Calculated properties

Crystal, System, Functional, Remark, "Base-10 logarithm of the reaction probability per incident gas molecule at 300 °C, if not blocked by the layer"
reaction Al(C2H5)3* → Al(C2H5)2* + C2H5* on Al/Ni-terminated NiAl(110) precovered with 3.0 (EtCp) per nm², periodic surface cell of 1.64 square nanometres, harmonic transition-state theory on RPBE//rev-vdW-DF2, "may be too fast, as any rise to the separated fragments isn't counted", -21.2
the reaction SiCl4* → SiCl3* + Cl* on Si-terminated C54-TiSi2(111) precovered with 8.8 CH3 per nm², 1.36 nm² cell, harmonic transition-state theory on RPBE//rev-vdW-DF2, "the surface itself rearranges; may include a further rebuilding of the surface; the barrier may be too low, as DFT didn't follow the whole path; may be too fast, as any rise to the separated fragments isn't counted", -23.5
reaction Mo(N(CH3)2)4* → Mo(CH3NCH2)(N(CH3)2)3* + H* on Si-terminated tetragonal MoSi2(112) precovered with 4.8 I per nm², periodic surface cell of 1.65 square nanometres, harmonic transition-state theory on RPBE//rev-vdW-DF2, "the layer rearranges into a higher form than its reference, and a lower one may exist; any barrier to entering the layer is left out; may be too fast, as any rise to the separated fragments isn't counted", -21.3
the reaction AlCl3* → AlCl2* + Cl* on Al-terminated γ-TiAl(110) precovered with 8.8 Cl per nm², 1.37 nm² cell, harmonic transition-state theory on r²SCAN+rVV10//rev-vdW-DF2, "the same calculation in rev-vdW-DF2 missed its lab check on clean surfaces' barriers; the layer has a lower arrangement that the search missed; the surface itself rearranges; the layer rearranges into a higher form than its reference, and a lower one may exist; the search may have missed a lower arrangement of the layer; may include a further rebuilding of the surface; the layer is metastable; only an estimate, as no saddle converged; the slab's lower magnetic state isn't used; may be too fast, as any rise to the separated fragments isn't counted", -6.7